First-principles data

With PBEsol ΔSCF on r2SCAN geometries, we obtain for a Hf atom (bonded to 5 O at 1.97 to 2.30 Å and 1 B at 2.58 Å; bonded to the added B; 2.6 Å into the monoclinic HfO2(001) from the electrode's outer plane) at interstitial B (0.6 Å outside the electrode's outer plane) in a stack of (001)-oriented monoclinic HfO2 between (001)-oriented Ti3AlC electrodes (remark: atoms' shifts narrowly missed their lab check; one small model of the interface; the stack's own moments are left out; a final state screened by an electron from the metal, up to 1 eV under the poorly screened one; the oxide's binding energies are probably too high) a difference of the Hf 4f binding energy from that of gaseous HfF4 (the solid's counted from the Fermi level, and the gas's from the vacuum level) of -8.91 eV. Calculations on a Hf atom (bonded to 7 O at 2.05 to 2.40 Å and 1 F at 2.69 Å; bonded to the added F; 3.2 Å into the monoclinic HfO2(010) from the electrode's outer plane) at interstitial F (0.6 Å outside the electrode's outer plane) in a stack of MIM structure with a monoclinic HfO2(010) dielectric, TiN(001) electrodes and 7.5 × 10¹⁴ cm⁻² of excess O with PBEsol ΔSCF on r2SCAN geometries (remark: atoms' shifts narrowly missed their lab check; one small model of the interface; includes a wider rearrangement of the stack; atoms move off their sites; the oxide's binding energies are probably too high) yield a difference of the Hf 4f binding energy from that of gaseous HfF4 (the solid's counted from the Fermi level, and the gas's from the vacuum level) of -8.89 eV.